DFT results

| Formula | System | Method | Remark | Result |
|---|---|---|---|---|
| *AlH(CH3)2Cl → *AlH(CH3)2 + *Cl on Al3Ti(110) (Al-terminated) | - | rev-vdW-DF2 | - | stretched Al-Cl bond length in the TS geometry (bond breaking) 3.29 angstrom; transition-state imaginary-mode wavenumber with immobile slab atoms, sign dropped 24 1/cm; q_ads(TS), net Bader charge -1.48 e; zero-point energy correction to the forward activation energy -0.01 eV |
| Al(N(CH3)2)2Cl* → Al(N(CH3)2)2* + Cl* on the Al/Co-terminated CoAl(110) surface | - | rev-vdW-DF2 | the barrier may be far too high, as the path may not begin at the reactant's lowest pose | stretched Al-Cl bond length in the TS geometry (bond breaking) 2.59 angstrom; transition-state imaginary-mode wavenumber with immobile slab atoms, sign dropped 35 1/cm; q_ads(TS), net Bader charge -0.25 e; zero-point energy correction to the forward activation energy -0.06 eV |
| AlCl2* → AlCl* + Cl* on Al/Sc-terminated Al3Sc(111) | - | rev-vdW-DF2 | - | stretched Al-Cl bond length in the TS geometry (bond breaking) 3.10 angstrom; transition-state imaginary-mode wavenumber with immobile slab atoms, sign dropped 67 1/cm; q_ads(TS), net Bader charge -0.77 e; zero-point energy correction to the forward activation energy -0.01 eV |
| surface reaction Al(C2H5)Cl* → Al(C2H5)* + Cl* on the Al-terminated γ-TiAl(110) surface | - | rev-vdW-DF2 | - | stretched Al-Cl bond length in the TS geometry (bond breaking) 3.42 angstrom; transition-state imaginary-mode wavenumber with immobile slab atoms, sign dropped 40 1/cm; q_ads(TS), net Bader charge -0.88 e; zero-point energy correction to the forward activation energy 0.00 eV |
| reaction Al(acac)Cl2* → Al(acac)Cl* + Cl* on Al-terminated θ-CuAl2(001) | acac: acetylacetonate | rev-vdW-DF2 | - | stretched Al-Cl bond length in the TS geometry (bond breaking) 4.25 angstrom; transition-state imaginary-mode wavenumber with immobile slab atoms, sign dropped 50 1/cm; zero-point energy correction to the forward activation energy -0.01 eV |
| AlCl* + H* → Al* + HCl* on the Mo(110) surface | - | rev-vdW-DF2 | a lower path, on which other bonds change too, may exist; a much lower path may exist | stretched Al-Cl bond length in the TS geometry (bond breaking) 2.26 angstrom; r(Cl···H) of the newly forming bond in the transition structure 2.03 angstrom; transition-state imaginary-mode wavenumber with immobile slab atoms, sign dropped 517 1/cm; q_ads(TS), net Bader charge 0.21 e; zero-point energy correction to the forward activation energy -0.16 eV |
| the reaction AlH3Cl* → AlH3* + Cl* on Al-terminated RuAl(100) | - | rev-vdW-DF2 | - | stretched Al-Cl bond length in the TS geometry (bond breaking) 3.92 angstrom; transition-state imaginary-mode wavenumber with immobile slab atoms, sign dropped 26 1/cm; q_ads(TS), net Bader charge -1.29 e; zero-point energy correction to the forward activation energy -0.07 eV |
| the reaction Al(N(CH3)2)2Cl* → Al(N(CH3)2)2* + Cl* on Al-terminated Al3Ta(110) | - | rev-vdW-DF2 | - | stretched Al-Cl bond length in the TS geometry (bond breaking) 3.55 angstrom; transition-state imaginary-mode wavenumber with immobile slab atoms, sign dropped 27 1/cm; zero-point energy correction to the forward activation energy -0.04 eV |
| AlCl3* → AlCl2* + Cl* on Al/Ir-terminated IrAl(110) | - | rev-vdW-DF2 | the saddle is mainly another motion than the bond's breaking | stretched Al-Cl bond length in the TS geometry (bond breaking) 3.45 angstrom; transition-state imaginary-mode wavenumber with immobile slab atoms, sign dropped 14 1/cm; q_ads(TS), net Bader charge 0.00 e; zero-point energy correction to the forward activation energy -0.01 eV |
| AlCl4* → AlCl3* + Cl* on Al/Rh-terminated RhAl(110) | - | rev-vdW-DF2 | - | stretched Al-Cl bond length in the TS geometry (bond breaking) 2.31 angstrom; transition-state imaginary-mode wavenumber with immobile slab atoms, sign dropped 86 1/cm; q_ads(TS), net Bader charge -0.67 e; zero-point energy correction to the forward activation energy -0.02 eV |
| AlCl* + H* → Al* + HCl* on Al/Ni-terminated NiAl(110) | - | rev-vdW-DF2 | - | stretched Al-Cl bond length in the TS geometry (bond breaking) 2.72 angstrom; r(Cl···H) of the newly forming bond in the transition structure 1.38 angstrom; transition-state imaginary-mode wavenumber with immobile slab atoms, sign dropped 78 1/cm; q_ads(TS), net Bader charge 0.64 e; zero-point energy correction to the forward activation energy -0.03 eV |
| AlCl* + H* → Al* + HCl* on the W(110) surface | - | rev-vdW-DF2 | - | stretched Al-Cl bond length in the TS geometry (bond breaking) 3.52 angstrom; r(Cl···H) of the newly forming bond in the transition structure 1.39 angstrom; transition-state imaginary-mode wavenumber with immobile slab atoms, sign dropped 43 1/cm; q_ads(TS), net Bader charge 0.51 e; zero-point energy correction to the forward activation energy -0.05 eV |